Simulation summary

diamond cubic Si (space group Fd-3m), defect pair of an interstitial F atom and substitutional Au ($\mathrm{F_{i}}$–$\mathrm{Au_{Si}}$), charge -1, spin 1/2, about Cs symmetry, nucleus: Si with 3 Si at 2.32 to 2.36 Å and 1 Au at 2.43 Å, with the most spin by r²SCAN on HSE06 geometries (remark: sensitive to the k-mesh) → spin density integrated over the atom's Voronoi cell 0.251 electrons